DFT results

[BEEF-vdW] Cs2KMoBrCl5 (I4mm): maximum atom-resolved spin moment = 2.505 μB
[PBEsol+U] tetragonal CaTiO3 (I4/mcm), -4.5% biaxial strain in the (001) plane, other dimensions held: calculated bandgap energy = 2.99 eV; vs experimental value: unstrained CaTiO3 (Pnma): band gap 3.4 eV
[PET-OMat-S+D3(BJ) (machine-learned potential)] monoclinic In3Al2PSb4 (Cm): cell volume per atom = 30.2 Å^3/atom
[DFT (PBEsol)] orthorhombic RuNiAu5Al (Pmm2), on the lattice of RuNiCu5Al: density of states within about 0.2 eV of the Fermi energy = 0.615 states/eV per atom
[GFN1-xTB (tight binding)] orthorhombic TiSSe (I212121), +1% uniaxial strain along [010] (remark: doubtful: it relaxed to a cell whose proportions differ from the given one's by over 8%): cell volume per atom = 23.5 Å^3/atom
[HSE06+D3(BJ)] triclinic C6H6N2O2Te (P-1), +1% biaxial strain in the (001) plane: electron effective mass m* = 2.02 m0
[DFT (PBEsol)] monoclinic KC2N2I (C2/m), -1% uniaxial strain along [010]: strain energy = 0.095 meV/atom, axial stress under uniaxial loading (tensile positive) = -0.076 GPa
[SCAN+rVV10] tetragonal V2RhPt (P4/mmm) (remark: doubtful: it includes the strain energy of another functional's geometry): formation energy per atom = -0.64 eV/atom
[BEEF-vdW] Ti2CrIr2NiIn2 (P-4m2): magnetization M = 0.15 μ_B/atom
[DFT (PBEsol)] cubic Ca3GeO5 (P-43m), -1% biaxial strain in the (001) plane: cell volume per atom = 14.1 Å^3/atom
[HSEsol] monoclinic CoRuCu10 (Cm), Imm2 order: magnetization M = 0.13 μ_B/atom
[DFT (LDA)] CrAl (P4/nmm): elastic stiffness c13 = 126.4 GPa, elastic stiffness c33 = 222.4 GPa, elastic stiffness c44 = 137.1 GPa, Voigt-Reuss-Hill Poisson ratio ν_VRH = 0.245, longitudinal acoustic velocity (polycrystalline average) = 7.791 km/s, isotropic aggregate VS = 4.529 km/s